Q: What does PW6B95-D3(BJ)//ωB97X-D3(BJ) give for the gas-phase protolysis WCl6 + CH3CH2OH → W(CH3CH2O)Cl5 + HCl (remark: the same calculation in ωB97M-V missed its lab check on transition metals' reaction enthalpies)?
A: The enthalpy change of the reaction at 298 K is -59.6 kJ/mol.

Q: What does rev-vdW-DF2 give for SiF₃N(CH₃)₂* → SiF₂N(CH₃)₂* + F* on Si-terminated HfSi(210) (b < c < a) (remark: this method missed its lab check; the barrier may be too low, as DFT didn't follow the whole path; DFT didn't follow the whole path)?
A: The reaction barrier measured from the adsorbed reactant is 0.21 eV and the E_TS − E(gas-phase reactant) is -0.70 eV.

Q: What does r2SCAN give for a Hf substitutional on Si next to a B substitutional on Si in beta-Si₃N₄ (space group P6₃/m) (defect charge of -1)?
A: The net Bader charge of one nitrogen atom located 1.0 Å from the centre of the defect is -2.06 e, the net Bader charge of one nitrogen atom located 1.7 Å from the centre of the defect is -2.21 e, the ⟨q_Bader⟩ over 2 N atoms at 2.6 Å from the defect centre is -2.26 e, the net Bader charge of one silicon atom located 2.7 Å from the centre of the defect is 3.08 e, the ⟨q_Bader⟩ over 2 N atoms at 2.7 Å from the defect centre is -2.14 e and the ⟨q_Bader⟩ over 2 Si atoms at 3.1 Å from the defect centre is 3.07 e.

Q: What does PW6B95-D3(BJ)//ωB97X-D3(BJ) give for the gas-phase oxidative addition Mo(EtCp)2 + CH3CH2I → Mo(C2H5)(EtCp)2I (remark: the same calculation in ωB97M-V missed its lab check on transition metals' reaction enthalpies)?
A: The enthalpy change of the reaction at 298 K is -172.4 kJ/mol.

Task: estimate the HSE06//r2SCAN+rVV10 result for O-covered buckled-dimer Si₀.₅Ge₀.₅(100)-p(2×2) (1.6 O per nm², starting from the bare surface) (cell area 1.23 nm²) (remark: a rebuilt layer, which a real surface needn't reach; one random arrangement of the alloy; r2SCAN+rVV10 missed its lab check on level shifts).
Answer: vacuum-level shift ΔE_vac from the unmodified surface, with the slab-interior potential as reference 0.19 eV

Task: estimate the r2SCAN result for cubic Al₂Pt (space group Fm-3m) (fluorite structure, [100] tension superimposed on a constant hydrostatic tension of 2 GPa, other stress components relaxed, stress and strain relative to the hydrostatic state) (remark: past the first instability in r2SCAN).
Answer: volume strain ε_V in tension at ε = 55% 20.3 %, volume strain ε_V in tension at ε = 57.5% 21.8 % and volume strain ε_V in tension at ε = 60% 23.1 %

Task: estimate the r2SCAN+rVV10 result for the Al adatom on freestanding monolayer β-antimonene.
Answer: stable charge state at midgap Fermi level 0.00 e

Task: estimate the transition-state theory on RPBE//r2SCAN+rVV10 result for the reaction SiCl4(g) → SiCl3* + Cl* (dissociative adsorption; SiCl3 goes to the Si rest atom and Cl to the Si adatom) at an adatom and the nearest rest atom (bare Si and bare Si) on clean adatom-reconstructed Si(111)-2×2 (simulation cell of area 1.54 nm²) (remark: r2SCAN+rVV10 missed its lab check on barriers; the saddle may be that of another motion).
Answer: log10 reaction rate (s⁻¹ per free site, from the gas, 1 Torr, 400 °C) -5.5, log10 reaction rate (s⁻¹ per free site, from the gas, 1 Torr, 600 °C) -3.9, log10 reaction rate (s⁻¹ per free site, from the gas, 1 Torr, 800 °C) -2.8 and log10 reaction rate (s⁻¹ per free site, from the gas, 1 Torr, 1000 °C) -2.1

Q: What does PBEsol give for the band of the symmetric Hf-O stretch of OH bonded to two Hf (mixed with the Hf-O stretch of OH bonded to Hf; one mode per cell) at the reacting site before the step O-H* + HfCl4 → O-HfCl3* + HCl on OH-terminated amorphous HfO₂ (6.7 OH nm⁻²) (simulation cell of 1.2 nm²) (remark: one small patch, and a learned potential made the glass)?
A: The avg. bond length (stretching bonds) is 2.109 angstrom.

Q: What does rev-vdW-DF2//r2SCAN+rVV10 give for the removal of one surface atom as TiF4(g) on a-TiO₂(001) (a = anatase), initially bare, with 7.0 O per nm² each replaced by 2 F (cell area 1.28 nm²) (remark: not checked against measurements; an upper bound; the starting surface has a lower form)?
A: The lowest-energy removal cost among the sites examined, any ligands taken off the surface is 3.10 eV.

Task: estimate the LAK on r2SCAN geometries result for a Ga atom (bonded to 4 O; 3.42 Å from the defect) at an O vacancy holding one H (charge -1; as H on metal; the missing O was bonded to 2 Ga and 2 Zn; nearest metals Zn at 1.8 Å, Zn at 2.2 Å, Ga at 2.7 Å, Ga at 3.1 Å and Ga at 3.4 Å) in amorphous In-Ga-Zn oxide (In:Ga:Zn = 1:3:6) (remark: such values missed their lab check; a learned potential made the glass; it may ionize in a larger cell; metals trap two of the electrons, and in HSE06 such forms are almost never as stable as charge +1).
Answer: ⁷¹Ga NMR quadrupolar coupling parameter C_Q -14.0 MHz

Q: What does r2SCAN+rVV10 give for interstitial Cl inside the layer in free-standing monolayer ZrNCl (β) (remark: the same atoms are lower as another defect; not checked against measurements)?
A: The ΔH_f(q = 0) vs Cl₂ gas is 4.50 eV.

Task: estimate the B3LYP-D4/C-PCM result for the intermediate in the aqueous oxidation of the Si-H bond of SiH(SiH3)2-H (a cluster model of silicon) by H2O2 (6 further explicit waters, etchant at 1 mol/L, multistep oxidation; at this point: adduct).
Answer: distance between the central Si and the leaving H 1.554 angstrom, d(Si–O) of the new bond 2.076 angstrom and angle θ between the newly formed bond and the bond to the leaving group (LG) 174 degrees

Task: estimate the rev-vdW-DF2 result for the reaction N2O* → N2* + O* on Mo(110) precovered with 1.7 PhEt per nm² (1.75 nm² cell, PhEt: ethylbenzene) (remark: this method missed its lab check on clean surfaces' barriers; it may split as it lands; the layer rearranges into a higher form than its reference, and a lower one may exist; the search may have missed a lower arrangement of the layer; no saddle was found on the path).
Answer: proposed-path barrier height above the adsorbed initial state 0.11 eV

Task: estimate the RPBE ΔSCF on r2SCAN+rVV10 geometries result for a C atom (bonded to H, 2 C and Hf, and to 3 Ta of the surface) of intact adsorbed HfCp(NMe2)3 on adsorbate-free Ta(110) (θ = 0.81 nm⁻²) (remark: its lab check passed, but had no case like this; partly dissociated, with a bond stretched by over 18%).
Answer: C 1s BE (vs. E_F, one-point calibration to experiment) 285.20 eV

Q: What does HISS give for near-interface oxygen vacancy in a-La₂O₃/a-HfO₂ (1.2 Å deep in the a-HfO₂ layer measured from interface 2, bonded to 3 Hf and 1 La) (remark: one site in one model; a lower structure may be missing; the same calculation in HSE06 missed its lab check)?
A: The Hubbard U of the defect level, U_eff, with q = +1 as the middle charge state is -0.24 eV.

Q: What does HSE06 give for interstitial Zn in trigonal Te (space group P3121) (with the pure elements as reservoirs) (remark: an unsure finite-size correction; a lower state may be missing; not checked against measurements)?
A: The formation energy with the Fermi level at midgap is 0.60 eV, the most stable charge state with the Fermi level at midgap is 2 e and the E_form at the VBM (q = +2) is -0.01 eV.

Q: What does LAK on r2SCAN geometries give for an O atom (bonded to 2 Ga and 2 Zn; 3.85 Å from the defect) at an O vacancy holding two H (charge +2; as one H on metal and a hydroxyl; the missing O was bonded to 2 Ga and 1 Zn; nearest metals Ga at 1.7 Å, Zn at 2.0 Å, Ga at 2.5 Å, Zn at 2.9 Å and Ga at 3.1 Å) in amorphous ternary oxide containing gallium and zinc in a mole ratio of 2 to 1 (remark: such values missed their lab check; a learned potential made the glass; includes a lasting rearrangement of the glass)?
A: The nuclear quadrupole coupling constant C_Q of ¹⁷O is 2.66 MHz.

Task: estimate the HISS result for a N substitutional on O in alpha-Al₂O₃ (space group R-3c) (total magnetic moment 1 μB for q = +2 and 0 μB for q = +1) (remark: the spin is unsure; such values missed their lab check).
Answer: ΔE_rel at q = +2, initial geometry q = +1 1.89 eV, Huang–Rhys factor for lattice relaxation after the charge-state change +1 → +2, evaluated in charge state +2 26, ħΩ (charge +2, +2/+1 configuration coordinate) 66 meV, ΔE_rel at q = +1, initial geometry q = +2 1.95 eV, Huang–Rhys factor for lattice relaxation after the charge-state change +2 → +1, evaluated in charge state +1 28 and ħΩ (charge +1, +2/+1 configuration coordinate) 65 meV

Task: estimate the ωB97M-V/C-PCM//B3LYP-D4 result for the cleavage of the Mo–O bond by H₂SO₄ in water for the MoO₂(OH)-OMoO₂OH cluster model of MoO₃ (microsolvated by 3 additional H2O, c(preassociated etchant) = 1 mol/L, entering ligand first adds to the metal center) (remark: this method missed its lab check; includes the metal's uptake of water; the metal may hold too few waters; forms with a further bridge, which can be much lower, were left out).
Answer: free energy of the pre-reaction complex with respect to the isolated reactants at 25 °C -15.3 kJ/mol, G(TS1) − G(separated reactants) for Mo–O formation at 25 °C -27.4 kJ/mol, G_rel of the 1st intermediate (intact bond, new metal-bound group other than H2O, T = 25 °C, referenced to separated reactants) -43.4 kJ/mol, relative Gibbs energy of TS2 (hydrogen transfer, 25 °C, separated reactants as zero) -14.0 kJ/mol, second-intermediate free energy referenced to the free reactants (bond not yet broken, entering group other than water bonded to the metal, 25 °C) -13.4 kJ/mol and TS3 free energy vs. free reactants (Mo-O bond rupture, 25 °C) 7.2 kJ/mol

Q: What does r2SCAN on HSE06 geometries give for a Si substitutional on Ga next to an O substitutional on P in 3C-GaP (charge -1, spin 1/2, about C1 symmetry, nucleus: Ga with 4 P at 2.37 to 2.39 Å, 4.25 Å from the atom with the most spin) (remark: this charge is never the stable one; the isotropic part lacks core polarization; in a test radical the isotropic part was over 25% off the all-electron value)?
A: The isotropic hyperfine parameter a(⁶⁹Ga) is 194 MHz and the anisotropic part (A∥ − a_iso)/2 of the ⁶⁹Ga hyperfine interaction is 5.11 MHz.

Task: estimate the LAK ΔSCF on r2SCAN geometries result for an O atom (bonded to 4 Hf at 2.09 to 2.29 Å; 2.4 Å from the defect's centre; 3.8 Å into the monoclinic HfO2(001) from the electrode's outer plane) at an O vacancy (4.5 Å into the monoclinic HfO2(001) from the electrode's outer plane) in a stack of m-HfO₂(001) with TiN(111) top and bottom electrodes (remark: atoms' shifts narrowly missed their lab check; one small model of the interface).
Answer: O 1s core-level shift relative to the same atom in the defect-free structure 0.10 eV

Task: estimate the r2SCAN result for an In atom (with a share of the trapped electrons; neighbours O at 2.10, 2.16, 2.18 and 2.20 Å; nearest metal Zn at 3.10 Å; 1.94 Å from the defect) at an O vacancy (charge 0; the missing O was bonded to 3 In and 1 Zn; nearest metals Zn at 1.9 Å, In at 1.9 Å, In at 2.1 Å, In at 2.3 Å and Ga at 3.3 Å) in amorphous oxide with a metal composition of In:Ga:Zn = 2:1:3 (remark: a learned potential made the glass).
Answer: s-electron gain inside the atomic sphere vs. the same atom with no defect 0.06

Task: estimate the r2SCAN+rVV10 on rev-vdW-DF2 geometries result for an ordered monolayer of the amine C4H11N (R-NH2 → RNH2*, R = butyl) on bare AlN(10-10) surface (remark: this kind of calculation missed its lab check; at one density or more, protons moved, so the layer isn't quite the equation's product).
Answer: energetically most favorable coverage on a per-molecule basis (out of 2.59, 3.24 and 4.32) 2.59 molecules/nm²